Simulation summary

| compound | space group | case | functional | remark | substitution energy [eV] |
|---|---|---|---|---|---|
| Cd2GeAs4 | Pnma | aluminum-for-germanium substitution, on 1 of 4 sublattice sites | DFT-HSE06 | doubtful: it includes the strain energy of another functional's geometry | -0.23 |
| SbS | P-3m1 | bismuth-for-antimony substitution (site 2 of 3), on 1 of 18 sublattice sites | PET-OMat-S+D3(BJ) (machine-learned potential) | - | -0.34 |
| Sc5Sn3 | P63/mcm | Bi substituting for Sn, 1 in 12 | DFT-HSE06 | doubtful: it includes the strain energy of another functional's geometry | 0.11 |
| Ti2Sn | Cmcm | Sb substituting for Sn, 1 in 12 | DFT-PBEsol | - | -0.32 |
| LaCu2Sb2 | Cmme | bismuth-for-antimony substitution (4-fold site), on 1 of 12 sublattice sites | DFT (LDA) | doubtful: it includes the strain energy of another functional's geometry | 0.44 |
| n = 2 Ruddlesden–Popper Sr3Ti2O7 | - | lead-for-strontium substitution (12-fold site), on 1 of 12 sublattice sites | DFT-PBEsol | - | 4.44 |
| Ca3Mg7Ag4 | C2/m | aluminum-for-magnesium substitution (site 2 of 4), on 1 of 21 sublattice sites | SevenNet-l3i5 (machine-learned potential) | - | -0.01 |
| ScNi2Ge3 | Fmmm | platinum-for-nickel substitution (5-fold site), on 1 of 8 sublattice sites | PET-OMat-S (machine-learned potential) | - | -0.07 |
| Hf2S3Se | P3m1 | chlorine-for-sulfur substitution (site 1 of 3), on 1 of 12 sublattice sites | r2SCAN+D3(BJ) | - | 0.14 |
| RhBO3 | R-3c | platinum-for-rhodium substitution, on 1 of 8 sublattice sites | AM05 | doubtful: it includes the strain energy of another functional's geometry | 2.01 |
| InAl2C | P63/mmc | Pb substituting for In, 1 in 8 | WC | doubtful: it includes the strain energy of another functional's geometry | 0.33 |
| Ca2Ir4ZnSi3 | P-4m2 | As substituting for Si (4-fold site), 1 in 9 | PET-OMAD-S (machine-learned potential) | - | 0.52 |
| CrFeIr2 | Pmm2 | tungsten-for-chromium substitution, on 1 of 8 sublattice sites | rev-vdW-DF2 | doubtful: it includes the strain energy of another functional's geometry | 1.66 |
| Ta2WN3 | P3 | titanium-for-tungsten substitution, on 1 of 6 sublattice sites | DFT-PBEsol | - | -4.39 |
| ThSi2-type yttrium disilicide | I4_1/amd | hafnium-for-yttrium substitution, on 1 of 10 sublattice sites | DFT-r2SCAN | - | 1.63 |
| Ba2ZnSi3 | Fmmm | Al substituting for Zn, 1 in 4 | r2SCAN+SOC | doubtful: it includes the strain energy of another functional's geometry | 0.30 |